Computed values

Compound; Symmetry; Method; Result
EuPtIn4; Cmcm; DFT (r2SCAN); "shortest Pt–In bond length 2.68 Å; nearest-neighbour spacing d(In–In) 3.00 Å; shortest Eu–In bond length 3.25 Å"
Sr2InGe; P21/m; DFT (r2SCAN); "shortest In–Ge bond length 2.81 Å; shortest Sr–Ge bond length 3.33 Å"
monoclinic Ag₄Al₇ intermetallic; C2/m; DFT (r2SCAN); "shortest Ag–Al bond length 2.74 Å; nearest-neighbour spacing d(Al–Al) 2.74 Å"
monoclinic lanthanum gallium zirconium oxide (LaGaZrO₅); C2/c; DFT (r2SCAN); "shortest Ga–O bond length 1.84 Å; shortest Zr–O bond length 2.03 Å; shortest La–O bond length 2.34 Å"
tetragonal La₅Mg₄Zn₄ intermetallic; I4/m; DFT (r2SCAN); "shortest Mg–Zn bond length 2.77 Å; shortest La–Zn bond length 3.12 Å"
YBi2FeO6; R3; r2SCAN+U; "shortest Fe–O bond length 2.00 Å; shortest Y–O bond length 2.18 Å; shortest Bi–O bond length 2.23 Å"
tetragonal niobium ruthenium copper boride (Nb₂Ru₅CuB₂); P4/mbm; DFT (r2SCAN); "shortest Ru–B bond length 2.16 Å; shortest Nb–B bond length 2.56 Å; shortest Ru–Cu bond length 2.56 Å"
hexagonal FeH₆NO₆P₂; P6₃mc; r2SCAN+U+rVV10; "shortest N–H bond length 1.02 Å; shortest H–P bond length 1.39 Å; shortest P–O bond length 1.52 Å; shortest Fe–O bond length 2.00 Å"
triclinic potassium beryllium oxide (K₁₀Be₄O₉); P1̄; DFT (r2SCAN); "shortest Be–O bond length 1.54 Å; shortest K–O bond length 2.59 Å"
rhombohedral AgCeSTe; R3̄m; r2SCAN+rVV10; "shortest Ce–S bond length 2.79 Å; shortest Ag–Te bond length 2.85 Å"
monoclinic V₂S₃ (vanadium(III) sulfide); C2/c; DFT (r2SCAN); shortest V–S bond length 2.34 Å
orthorhombic platinum tin antimonide (Pt₄SnSb₃); Pmm2; DFT (r2SCAN); "nearest-neighbour spacing d(Pt–Pt) 2.75 Å; shortest Pt–Sb bond length 2.75 Å; shortest Pt–Sn bond length 2.77 Å"